DFT results

formula  system  method  result
aqueous [Pt(OH)4]²⁻  square planar, singlet  B3LYP-D4/C-PCM with 12 explicit outer waters  ⟨r(Pt–O_OH)⟩ 2.048 Å; average hydrogen-bond number ⟨N_HB⟩ (donor: solute, acceptor: outer waters) 3.7; mean number of H-bonds accepted by the solute from the outer waters 8
aqueous-phase [Pt(OH)3(H2O)]−  square planar, singlet  B3LYP-D4/C-PCM with 12 explicit outer waters  ⟨r(Pt–O_OH)⟩ 2.035 Å; d_avg(Pt–OH₂) 2.094 Å; average hydrogen-bond number ⟨N_HB⟩ (donor: solute, acceptor: outer waters) 5; mean number of H-bonds accepted by the solute from the outer waters 6